Computed values

## Sn on Pd's site in amorphous Pd80Si20, mean over sites
r²SCAN results
remark: not checked against measurements; a learned potential made the glass; some hops differ from the host atom's; sites were chosen for an easy hop of the host's atom
binding energy to a neighbouring Pd vacancy (positive if they attract): 0.26 eV

## Y on Pd's site in amorphous Pd80Si20, mean over sites
PBEsol on r2SCAN geometries results
remark: not checked against measurements; a learned potential made the glass; only 1 site gave a value; sites were chosen for an easy hop of the host's atom
binding energy to a neighbouring Pd vacancy (positive if they attract): 0.69 eV

## Zr on Pd's site in amorphous Pd80Si20, mean over sites
PBEsol on r2SCAN geometries results
remark: not checked against measurements; a learned potential made the glass; some hops differ from the host atom's; sites were chosen for an easy hop of the host's atom
binding energy to a neighbouring Pd vacancy (positive if they attract): 0.09 eV